crystal	symmetry	system	functional	remark	result
SiH2Cl on Si-terminated tetragonal MoSi2(112) with 12.1 preadsorbed O atoms per nm²	-	A = 1.24 nm²	rev-vdW-DF2	this method missed its lab check on clean surfaces; the surface itself rearranges; an adsorbed state may be short-lived; the layer has a lower arrangement that the search missed; may include a further rebuilding of the surface	shift in adsorption energy vs. the clean surface (positive if weaker) 0.55 eV
TaC	Fm-3m	randomly placed Al atoms on Ta sites, 12.0 per 100 lattice sites, or 24% of the Ta sites	PBEsol	-	typical nearest-neighbour Al–Al separation 3.02 Å; typical interatomic distance from aluminum to the closest tantalum atom 3.06 Å; typical interatomic distance from aluminum to the closest carbon atom 2.13 Å; typical nearest-neighbour Ta–Ta separation 3.09 Å; typical interatomic distance from tantalum to the closest carbon atom 2.19 Å; typical nearest-neighbour C–C separation 3.05 Å
monomeric trimethylaluminum on bare NiAl(110)	-	adsorbed as the whole molecule, 1.08 per square nanometre	vdW-DF2	the same calculation in r2SCAN+rVV10 missed its lab check	adsorption energy with respect to half a free trimethylaluminum dimer -0.23 eV
amorphous In-Ga-Zn-O (In:Ga:Zn = 1:3:2)	-	O atom (of a hydroxyl; neighbours Ga at 1.91 Å (which has 4 O), Ga at 1.95 Å (4 O); H at 0.993 Å; 0.99 Å from the defect) at interstitial H (charge +1; as a hydroxyl; nearest metals Ga at 2.4 Å, Ga at 2.5 Å, Ga at 2.5 Å, Ga at 2.7 Å and In at 3.2 Å)	r2SCAN ΔSCF	a learned potential made the glass; without the cell's charged background, about 0.2 eV higher per unit of positive charge	O 1s core-level binding energy shift relative to the O average in the defect-free film 1.41 eV
the aqueous equilibrium [Hf(C3H2O4)(OH)2(H2O)3] ⇌ [Hf(C3H2O4)(OH)3(H2O)]⁻ + H2O + H⁺	-	ligand, in any protonation state: malonate	DLPNO-CCSD(T)/CBS//B3LYP-D4 plus ωB97M-V/SMD solvation with no outer waters and a literature proton hydration energy	the same calculation in ωB97M-V/SMD missed its lab check; the method's mean absolute error on like measurements is 4.4 log units	acid dissociation constant (pKa) at 25 °C 1.8
Ru(0001)-(2×2) with 0.25 ML of O in hcp sites	-	In atom (bonded to 3 C, and to 3 Ru of the surface) of intact adsorbed InMe3, coverage 0.99 × 10¹⁴ cm⁻²	r2SCAN on r2SCAN+rVV10 geometries	at best metastable, as a reacted form is lower	ground-state q_Bader(In) 1.08 e; Bader atomic charge q(In) in the core-hole final state, hole charge counted 1.28 e; number of electrons gained by the adsorbate on core-hole formation from Bader analysis, which overestimates the charge transfer 0.66
wurtzite GaN	P63mc	interstitial Ru, in its lowest form at each charge	r2SCAN	the spin is unsure; not checked against measurements	relaxation volume of the defect with charge 0 21.5 Å^3; slope of the defect formation energy versus biaxial strain in the (001) plane (tensile positive) for charge state 0 -326 meV/%; lowest slope of formation energy vs. tensile strain among defect orientations, uniaxial stress along [100], charge 0 -114 meV/%; rate of change of the formation energy with uniaxial-stress tensile strain along [100], q = 0, highest value over orientations -103 meV/%
gaseous Ti(allyl)Cl3	-	name: (allyl)trichlorotitanium	ωB97X-D3(BJ)	-	shortest center-to-ligand Ti-C distance 2.147 Å; longest Ti–C distance from the central atom to a ligand 2.438 Å; shortest center-to-ligand Ti-Cl distance 2.197 Å; longest Ti–Cl distance from the central atom to a ligand 2.210 Å; smallest Cl–Ti–Cl bond angle 103 °; largest Cl–Ti–Cl bond angle 117 °